DFT results

Crystal, Space group, Functional, Result
hcp cadmium metal, -, r2SCAN meta-GGA, avg. Bader vol. (Cd) 22.1 Å^3
Rh5Al2Si, Pbam, r2SCAN meta-GGA, enthalpy of formation -0.88 eV atom⁻¹